First-principles data

crystal, symmetry, functional, remark, formation energy referenced to the Pm-3m phases of ZrCo2Al and ScCo2Al [meV per atom]
Al4Co8Sc3Zr, Pm-3m, HSE12s, doubtful: the reference from which the result counts may be unsound, -400.6